Calculated properties

We ran B2GP-PLYP-D3(BJ)//ωB97X-D3(BJ) on the MoO(OH)2⁺ + O + 2e⁻ channel in electron ionization of gaseous MoO2(OH)2 (remark: not checked against measurements) and found that its thermodynamic threshold (T = 0 K) is 14.58 eV. When the gas-phase dissociative electron attachment e⁻ + AlH2(iBu) → AlH2 + iBu⁻ is calculated with CCSD(T)//ωB97X-D3(BJ) (remark: not checked against measurements), the thermodynamic threshold (T = 0 K) is 3.23 eV. We ran PBE0-D3(BJ)//ωB97X-D3(BJ) on the gas-phase dissociative electron attachment e⁻ + Si(vinyl)F → Si(vinyl)⁻ + F (remark: not checked against measurements) and found that its thermodynamic threshold (T = 0 K) is 4.87 eV. We ran B2GP-PLYP-D3(BJ)//ωB97X-D3(BJ) on the SiClBr⁺ + I + 2e⁻ channel in electron ionization of gaseous SiClBrI (remark: not checked against measurements) and found that its thermodynamic threshold (T = 0 K) is 10.79 eV. We ran r²SCAN-D4//ωB97X-D3(BJ) on the gas-phase dissociative electron attachment e⁻ + AlMe3(py) → AlMe2(py) + CH3⁻ (py: pyridine) (remark: not checked against measurements) and found that its thermodynamic threshold (T = 0 K) is 2.95 eV. We ran ωB97M-V//ωB97X-D3(BJ) on the gas-phase dissociative ionization e⁻ + SH(OiPr) → S(OiPr) + H⁺ + 2 e⁻ (remark: not checked against measurements) and found that its thermodynamic threshold (T = 0 K) is 16.67 eV. When the gas-phase dissociative ionization e⁻ + GeMeCl2 → GeMeCl⁺ + Cl + 2 e⁻ is calculated with CCSD(T)//ωB97X-D3(BJ) (remark: not checked against measurements), the thermodynamic threshold (T = 0 K) is 11.42 eV. We ran ωB97M-V//ωB97X-D3(BJ) on the gas-phase dissociative ionization e⁻ + Me-amd → CH3NC(CH3)N⁺ (rearranged) + CH3 + 2 e⁻ (parent molecule: the neutral radical of the N,N'-dimethylacetamidinato ligand) (remark: not checked against measurements) and found that its thermodynamic threshold (T = 0 K) is 9.81 eV. We ran ωB97M-V//ωB97X-D3(BJ) on the gas-phase dissociative ionization e⁻ + c-C6H12 → C6H11⁺ (SMILES [CH]1CCCCC1) + H + 2 e⁻ (parent molecule: cyclohexane) and found that its thermodynamic threshold (T = 0 K) is 11.09 eV. We ran B2GP-PLYP-D3(BJ)//ωB97X-D3(BJ) on the gas-phase dissociative ionization e⁻ + Ga(OEt) → Ga⁺ + OEt + 2 e⁻ (remark: not checked against measurements; a structure keeps a stray imaginary mode) and found that its thermodynamic threshold (T = 0 K) is 10.09 eV. When the gas-phase dissociative ionization e⁻ + Rh(Me-amd)(CO)2 → Rh(CO)2⁺ + Me-amd + 2 e⁻ (Me-amd: N,N'-dimethylacetamidinato) is calculated with B2GP-PLYP-D3(BJ)//ωB97X-D3(BJ) (remark: not checked against measurements; a ground state's spin is unsure), the thermodynamic threshold (T = 0 K) is 12.12 eV. We ran r²SCAN-D4//ωB97X-D3(BJ) on the appearance of Br⁺ from gaseous NBr2 under electron impact (co-products: NBr + 2 e⁻) (remark: not checked against measurements) and found that its thermodynamic threshold (T = 0 K) is 13.45 eV. When the gas-phase dissociative ionization e⁻ + In(dmp) → In⁺ + dmp + 2 e⁻ (dmp: 3-dimethylaminopropyl) is calculated with r²SCAN-D4//ωB97X-D3(BJ) (remark: not checked against measurements), the thermodynamic threshold (T = 0 K) is 8.22 eV. We ran ωB97M-V//ωB97X-D3(BJ) on Sn(NH2)⁻ formation by electron attachment to gas-phase SnCl(NH2) with loss of a neutral chlorine atom (remark: not checked against measurements) and found that its thermodynamic threshold (T = 0 K) is 3.59 eV. We ran r²SCAN-D4//ωB97X-D3(BJ) on MoClBr⁻ formation by electron attachment to gas-phase MoClBr2 with loss of a neutral bromine atom (remark: not checked against measurements) and found that its thermodynamic threshold (T = 0 K) is 1.00 eV. When the YI(OH)⁺ + I + 2e⁻ channel in electron ionization of gaseous YI2(OH) is calculated with ωB97M-V//ωB97X-D3(BJ) (remark: not checked against measurements), the thermodynamic threshold (T = 0 K) is 9.93 eV. We ran r²SCAN-D4//ωB97X-D3(BJ) on MoOClI⁻ formation by electron attachment to gas-phase MoO2ClI with loss of a neutral oxygen atom (remark: not checked against measurements) and found that its thermodynamic threshold (T = 0 K) is 4.36 eV. We ran CCSD(T)//ωB97X-D3(BJ) on the gas-phase dissociative ionization e⁻ + Ga(EtCp) → Ga + EtCp⁺ + 2 e⁻ (remark: not checked against measurements; a ground state's spin is unsure) and found that its thermodynamic threshold (T = 0 K) is 11.62 eV. When SiHF2⁻ formation by electron attachment to gas-phase SiHF2Br with loss of a neutral bromine atom is calculated with ωB97M-V//ωB97X-D3(BJ) (remark: not checked against measurements), the thermodynamic threshold (T = 0 K) is 2.39 eV. When the gas-phase dissociative electron attachment e⁻ + RuCl3 → RuCl2⁻ + Cl is calculated with CCSD(T)//ωB97X-D3(BJ) (remark: not checked against measurements), the thermodynamic threshold (T = 0 K) is -0.32 eV. When the gas-phase dissociative electron attachment e⁻ + PH2(NHMe) → PH2 + NHMe⁻ is calculated with PBE0-D3(BJ)//ωB97X-D3(BJ) (remark: not checked against measurements), the thermodynamic threshold (T = 0 K) is 2.67 eV. When the gas-phase dissociative electron attachment e⁻ + WSF2 → WSF⁻ + F is calculated with B2GP-PLYP-D3(BJ)//ωB97X-D3(BJ) (remark: not checked against measurements; a ground state's spin is unsure), the thermodynamic threshold (T = 0 K) is 4.17 eV. We ran B2GP-PLYP-D3(BJ)//ωB97X-D3(BJ) on the gas-phase dissociative electron attachment e⁻ + Ni(EtCp)2 → Ni(EtCp) + EtCp⁻ (remark: not checked against measurements) and found that its thermodynamic threshold (T = 0 K) is 1.36 eV. When dissociative ionization of gaseous IrCl(OH) to IrCl⁺ + OH + 2e⁻ by electron impact is calculated with ωB97M-V//ωB97X-D3(BJ) (remark: not checked against measurements), the thermodynamic threshold (T = 0 K) is 12.80 eV.